Computed values

silicon (Si) (Fd-3m, cubic), [100] tensile test under a steady hydrostatic tensile preload of 2 GPa, otherwise free to deform, stress and strain zeroed after preloading / r2SCAN / lateral strain ε<sub>lat</sub> parallel to [010] at 15% axial extension: -2.4 % / lateral strain ε<sub>lat</sub> parallel to [010] at 17.5% axial extension: -2.6 % / lateral strain ε<sub>lat</sub> parallel to [010] at 20% axial extension: -2.7 % / lateral strain ε<sub>lat</sub> parallel to [010] at 22.5% axial extension: -2.8 % / lateral strain ε<sub>lat</sub> parallel to [010] at 25% axial extension: -3.0 % / lateral strain ε<sub>lat</sub> parallel to [010] at 27.5% axial extension: -3.4 %
vacancy-compensated Mg-doped Pca2₁ Hf<sub>0.5</sub>Zr<sub>0.5</sub>O<sub>2</sub>, Mg on 3.12% of cation sites and vacancies on 1.56% of O sites, (111) film, +3% biaxial strain, Zr<sub>16</sub>Hf<sub>15</sub>MgO<sub>63</sub> SQS cell, homogeneous polarization switching via Pbcm with O crossing the cation planes / LDA (remark: not checked against measurements) / polarisation switching barrier: 160.1 meV per formula unit / energy of the switched state relative to the initial state, with the dopant sites unchanged: -2.5 meV per formula unit / P<sub>s</sub> = ΔP/2 along the c axis: 72.2 μC cm⁻²
a-Cu<sub>80</sub>Si<sub>20</sub>, quenched from the melt / PBEsol (remark: a learned potential made the glass) / minimum Si–Si nearest-neighbour separation: 2.36 Å / closest Si···Cu contact: 2.26 Å / minimum Cu–Cu nearest-neighbour separation: 2.32 Å
amorphous In-Ga-Zn oxide (In:Ga:Zn = 3:1:1), In atom (bonded to 6 O; 3.68 Å from the defect) at interstitial H (charge -1; as a hydroxyl; nearest metals In at 2.5 Å, In at 2.6 Å, In at 2.7 Å, Zn at 2.8 Å and In at 2.8 Å) / r2SCAN (remark: not checked against measurements; a learned potential made the glass; metals trap two of the electrons, and in HSE06 such forms are almost never as stable as charge +1; includes a lasting rearrangement of the glass; without the cell's charged background, about 0.2 eV higher per unit of positive charge; with the core hole its sign may differ) / In 1s BE shift (initial state only) vs. mean In BE of the defect-free film: -0.60 eV / initial-state chemical shift of the In 1s XPS binding energy from the same atom's defect-free value: -0.20 eV